Relaxed structures from a DFT study of the aqueous cleavage of the Si-Si bond of SiF3-Si(SiH3)2GeH3 (a cluster model of SiGe) by water; 3 further explicit waters

They can include metastable forms and fragments. Learned potentials proposed many of the starting structures.

The reactants' complex (3 F, 1 Ge, 17 H, 4 O and 4 Si atoms, singlet), relaxed in B3LYP-D4 in a continuum of water:
29
pbc="F F F"
F -0.016 -0.039 -2.546
Si -0.003 1.016 -1.334
F -1.507 1.149 -0.785
F 0.151 2.414 -2.144
Si 1.753 0.891 0.176
Si 0.928 0.621 2.355
Si 2.913 2.923 -0.022
Ge 3.142 -0.945 -0.491
O -2.534 -2.071 -1.943
O -0.563 -1.334 -0.155
O -4.417 -1.285 -0.102
O -2.437 -1.134 1.795
H 1.892 1.232 3.307
H -0.385 1.3 2.503
H 0.774 -0.817 2.685
H 2.027 4.063 0.33
H 4.076 2.92 0.904
H 3.405 3.11 -1.411
H 3.546 -0.791 -1.969
H 2.384 -2.273 -0.305
H 4.412 -0.96 0.381
H -2.454 -1.518 -2.735
H -1.752 -1.837 -1.387
H 0.097 -2.011 0.057
H -1.17 -1.28 0.63
H -4.792 -0.426 -0.349
H -3.814 -1.529 -0.848
H -2.44 -0.263 2.221
H -3.217 -1.127 1.184

The products' complex (3 F, 1 Ge, 17 H, 4 O and 4 Si atoms, singlet), relaxed in B3LYP-D4 in a continuum of water:
29
pbc="F F F"
F -2.943 -2.092 1.778
Si -1.385 -1.643 2.243
F 0.171 -1.166 2.74
F -1.647 -2.279 3.73
Si 1.337 0.63 -0.642
Si 1.636 0.707 -2.965
Si 3.384 0.345 0.463
Ge 0.275 2.641 0.101
O -0.768 -2.596 1.009
O -2.78 0.34 -0.405
O -1.9 -1.782 -1.388
O -1.808 -0.033 1.934
H 2.289 -0.534 -3.462
H 0.324 0.851 -3.652
H 2.489 1.866 -3.337
H 4.309 1.458 0.123
H 4.028 -0.936 0.065
H 3.189 0.332 1.937
H 1.186 3.86 -0.151
H -1.052 2.872 -0.656
H -0.039 2.575 1.611
H -1.441 -2.174 -0.602
H -2.377 1.132 -0.807
H -2.41 -0.52 -0.91
H 0.198 -2.574 0.94
H -1.203 -1.633 -2.048
H 0.46 -0.524 -0.324
H -2.421 0.269 0.562
H -1.103 0.61 2.113

An intermediate (3 F, 1 Ge, 17 H, 4 O and 4 Si atoms, singlet), relaxed in B3LYP-D4 in a continuum of water:
29
pbc="F F F"
F 1.241 -2.376 -2.416
Si 0.324 -1.487 -1.379
F -0.956 -1.466 -2.527
F 1.619 -1.576 -0.216
Si 0.435 0.857 -1.345
Si -0.418 1.792 -3.314
Si 2.621 1.605 -0.967
Ge -0.92 1.661 0.462
O 1.61 -0.872 2.394
O -2.68 -0.847 2.959
O -0.589 -2.182 2.252
O -0.627 -2.393 -0.308
H 0.24 1.211 -4.516
H -0.197 3.264 -3.346
H -1.881 1.551 -3.429
H 3.573 0.982 -1.927
H 2.723 3.082 -1.124
H 3.069 1.262 0.41
H -0.256 1.404 1.831
H -2.299 0.962 0.47
H -1.169 3.181 0.339
H 1.78 -1.002 1.435
H 1.444 0.079 2.491
H -2.607 -0.463 3.848
H -2.789 -0.085 2.364
H -0.633 -2.293 1.234
H -1.4 -1.635 2.545
H 0.261 -1.629 2.421
H -1.518 -2.585 -0.64

An intermediate (3 F, 1 Ge, 17 H, 4 O and 4 Si atoms, singlet), relaxed in B3LYP-D4 in a continuum of water:
29
pbc="F F F"
F -2.073 0.372 0.303
Si -0.712 0.42 1.358
F 0.574 0.323 2.468
F -1.612 1.246 2.451
Si 0.655 1.4 -0.266
Si -0.534 2.689 -1.817
Si 2.364 2.656 0.725
Ge 1.676 -0.452 -1.398
O -2.434 -1.085 -2.024
O -0.842 -1.309 1.477
O 1.118 -2.784 2.2
O -2.21 -2.833 0.031
H -1.322 3.748 -1.131
H -1.474 1.847 -2.602
H 0.395 3.355 -2.769
H 3.142 3.397 -0.305
H 1.81 3.653 1.682
H 3.306 1.777 1.467
H 0.63 -1.26 -2.195
H 2.332 -1.402 -0.371
H 2.769 0.017 -2.383
H -1.605 -1.092 -2.529
H -2.303 -0.391 -1.349
H -0.054 -1.864 1.83
H -1.461 -1.913 0.878
H 1.466 -2.596 3.087
H 1.853 -2.585 1.595
H -3.093 -3.011 0.393
H -2.36 -2.322 -0.807

The products' complex (3 F, 1 Ge, 17 H, 4 O and 4 Si atoms, singlet), relaxed in B3LYP-D4 in a continuum of water:
29
pbc="F F F"
F -2.33 -0.247 -1.037
Si -2.17 1.076 -1.907
F -1.188 0.71 -3.105
F -3.584 1.308 -2.605
Si 1.199 -0.775 -0.62
Si 3.514 -0.465 -0.419
Si 0.721 -2.086 -2.505
Ge 0.355 -1.839 1.349
O -1.374 2.407 1.387
O 1.232 2.021 2.161
O -1.69 2.332 -1.089
O -2.863 0.321 2.362
H 4.189 -1.776 -0.228
H 3.826 0.399 0.75
H 4.075 0.177 -1.639
H 1.166 -1.412 -3.754
H 1.448 -3.378 -2.389
H -0.732 -2.377 -2.611
H 0.657 -1.004 2.611
H 1.011 -3.224 1.525
H -1.173 -2.044 1.261
H -1.541 2.357 -0.048
H -1.891 1.654 1.767
H -0.432 2.25 1.647
H 1.354 1.093 2.42
H 1.867 2.156 1.44
H 0.563 0.562 -0.755
H -2.466 -0.518 2.078
H -3.744 0.322 1.954

An intermediate (3 F, 1 Ge, 17 H, 4 O and 4 Si atoms, singlet), relaxed in B3LYP-D4 in a continuum of water:
29
pbc="F F F"
F 1.393 -2.527 -1.927
Si 2.362 -2.689 -0.679
F 3.817 -2.355 -1.228
F 2.342 -4.237 -0.324
Si -1.28 0.005 -0.178
Si -3.277 0.939 -0.982
Si 0.103 0.575 -1.99
Ge -1.763 -2.318 -0.574
O 2.613 0.624 1.196
O 1.965 -1.85 0.601
O 0.237 1.018 2.339
O -0.333 3.54 2.609
H -4.443 0.618 -0.103
H -3.207 2.432 -1.028
H -3.696 0.52 -2.357
H -0.186 -0.085 -3.3
H 1.551 0.32 -1.721
H 0.02 2.046 -2.258
H -0.702 -3.29 0.011
H -1.916 -2.733 -2.065
H -3.098 -2.74 0.103
H 2.736 1.186 0.412
H 3.431 0.711 1.714
H 0.013 2.007 2.445
H 2.24 -0.903 0.785
H -0.385 0.641 1.508
H 1.175 0.95 1.994
H -1.068 3.678 3.229
H -0.643 3.917 1.769
